Computed values

Q: What does r2SCAN give for zinc blende aluminium phosphide in F-43m, cubic?
A: The direction-averaged hole mass mh (harmonic mean) is 0.359 mₑ.